Computed values

Crystal, Symmetry, Case, Theory, Result
V4TaC5, "I4/mmm, no. 139", -, MACE-MPA-0 (machine-learned potential), formation energy from the elements -0.46 eV atom⁻¹
Ca4PdO6, "R-3c, no. 167", "(0001) biaxial strain, ε = -3.6%", r2SCAN meta-GGA, mean atomic volume 12.1 Å^3/atom